{"formula": "Ta2GeC", "sg": "P63/mmc", "xc": "DFT (r2SCAN)", "room-temperature resistivity [uOhm cm]": 18.3}
{"formula": "ScLaSi2 (scandium lanthanum silicide)", "sg": "Amm2", "xc": "DFT (PBEsol)", "room-temperature resistivity [uOhm cm]": 49.4}
{"formula": "intermetallic CaZr2Pt2", "sg": "I4/mmm", "xc": "DFT (PBEsol)", "room-temperature resistivity [uOhm cm]": 20.4}
{"formula": "ordered Ta0.25Nb0.75Mo", "sg": "Pmm2", "xc": "DFT (r2SCAN)", "room-temperature resistivity [uOhm cm]": 65.4}
{"formula": "TaMoN (tantalum molybdenum nitride)", "sg": "P4/nmm", "xc": "DFT (r2SCAN)", "room-temperature resistivity [uOhm cm]": 12.7}
{"formula": "intermetallic MgTiNi4", "sg": "F-43m", "case": "on the lattice of MgHfNi4", "xc": "DFT (r2SCAN)", "room-temperature resistivity [uOhm cm]": 36.2}
{"formula": "ordered Ti2Si0.5Sn0.5", "sg": "C2/m", "xc": "DFT (r2SCAN)", "room-temperature resistivity [uOhm cm]": 57.0}
{"formula": "Cu", "sg": "Fm-3m", "case": "+1% uniaxial strain along [001]", "xc": "DFT (PBEsol)", "room-temperature resistivity [uOhm cm]": 1.7, "measured": "unstrained Cu (Fm-3m): resistivity = 1.72 μΩ cm (bulk)"}
{"formula": "Zr3WN4 (zirconium tungsten nitride)", "sg": "Pmm2", "xc": "DFT (PBEsol)", "room-temperature resistivity [uOhm cm]": 34.1}
{"formula": "Y3AgZn3Si2", "sg": "P-62m", "xc": "DFT (r2SCAN)", "room-temperature resistivity [uOhm cm]": 36.7}
{"formula": "Ba2ZnSbO6", "sg": "Fm-3m", "case": "on the lattice of Ba2MgSbO6", "xc": "DFT (r2SCAN)", "remark": "doubtful", "room-temperature resistivity [uOhm cm]": 91.0}
{"formula": "V2SiSb3", "sg": "P-4m2", "xc": "DFT (r2SCAN)", "room-temperature resistivity [uOhm cm]": 82.9}
{"formula": "VMo2N3 (vanadium molybdenum nitride)", "sg": "R32", "xc": "DFT (r2SCAN)", "room-temperature resistivity [uOhm cm]": 15.6}
{"formula": "Rh", "sg": "R-3m", "xc": "DFT (r2SCAN)", "room-temperature resistivity [uOhm cm]": 9.8, "measured": "Rh (Fm-3m): resistivity = 4.51 μΩ cm (293 K, cold worked)"}
{"formula": "intermetallic TaAu", "sg": "P4/mmm", "case": "3 + 3 superlattice", "xc": "DFT (PBEsol)", "room-temperature resistivity [uOhm cm]": 24.8}
{"formula": "Hf2TaNbC4 (hafnium tantalum niobium carbide)", "sg": "P2/m", "case": "on the lattice of Ti2TaNbC4", "xc": "DFT (r2SCAN)", "room-temperature resistivity [uOhm cm]": 12.4}